- wurtzite AlN [P63mc, no. 186], (Sc(Al) + Y(Al)) complex, charge state 0: DFT-r2SCAN (remark: such values missed their lab check) N 1s initial-state CLS (binding-energy scale, perfect-crystal reference) of one atom at a distance of 1.4 Å from the defect centre -0.46 eV, N 1s initial-state CLS (binding-energy scale, perfect-crystal reference) of one atom at a distance of 2.0 Å from the defect centre 0.09 eV, mean initial-state N 1s binding energy shift of 2 atoms at 2.7 Å from the defect centre, relative to the pristine crystal -0.49 eV, mean initial-state N 1s binding energy shift of 2 atoms at 3.1 Å from the defect centre, relative to the pristine crystal -0.33 eV, N 1s initial-state CLS (binding-energy scale, perfect-crystal reference) of one atom at a distance of 3.6 Å from the defect centre -0.28 eV, N 1s initial-state CLS (binding-energy scale, perfect-crystal reference) of one atom at a distance of 4.2 Å from the defect centre 0.48 eV